Simulation summary

crystal & space group & case & method & surface energy [J/m²] & measured \\
\hline
(100)-oriented HgCdTe2 surface & Pnma & film thickness 11.6 Å & r²SCAN & 0.18 & - \\
calcium carbonate (CaCO3) & P-1 & (001) face, film thickness 6.2 Å & r²SCAN & 0.41 & CaCO3 (R-3c): surface energy = 0.23 J/m² (single crystal, 298 K) \\